DFT results

| crystal | case | method | remark | ¹¹⁵In nuclear quadrupole coupling constant (C_Q) [MHz] |
|---|---|---|---|---|
| low-density amorphous InGaZnO₄ (5.53 g/cm³) | In atom (bonded to 5 O at 2.06 to 2.43 Å), pristine, quenched model 6 | LAK on r2SCAN geometries | such values missed their lab check, which had only other elements; a learned potential made the glass | -248 |